Calculations on CH₃ on Al₃Ta(110) with Al termination and an C precoverage of 9.3 per nm² (1.4 nm² cell) with rev-vdW-DF2 (remark: the surface itself rearranges; the layer rearranges into a lower form than its reference; the layer has a lower arrangement that the search missed; the search may have missed a lower arrangement of the layer; may include a further rebuilding of the surface) yield a ΔWF on adsorption of -0.08 eV and a highest harmonic vibrational frequency of the adsorbate of 2992 1/cm.
Calculations on SiH2SiH2 adsorbed on Si-terminated Mo3Si(110) precovered with 17.7 F per nm² (1.35 nm² cell) with rev-vdW-DF2 (remark: the surface itself rearranges; only a state on top of the layer, and a chemisorbed one may have been missed) yield a ΔWF on adsorption of -0.89 eV and a highest harmonic vibrational frequency of the adsorbate of 2231 1/cm.
With rev-vdW-DF2, we obtain for CH2CH2NCH2 adsorbed on Al-terminated Ni2Al3(10-11) an adsorbate-induced work function change, one adsorbate per 1.21 nm² of -0.17 eV and a highest harmonic vibrational frequency of the adsorbate of 2942 1/cm.
With rev-vdW-DF2, we obtain for C2H2 adsorbed on Al/Rh-terminated RhAl(110) precovered with 15.8 Al per nm² (1.01 nm² cell) (remark: the surface itself rearranges) a ΔWF on adsorption of -0.26 eV and a highest harmonic vibrational frequency of the adsorbate of 3020 1/cm.